First-principles data

Experiment gives AlN (wurtzite, P63mc) a refractive index of 2.2 (300 K). HSE06+BSE predicts that cubic AlN [F-43m] has a real part of the complex refractive index at 589 nm with excitonic effects of 2.274.

HSE06 predicts that PbSbO₂F [P2₁/m] has a formation energy of -1.56 eV/atom.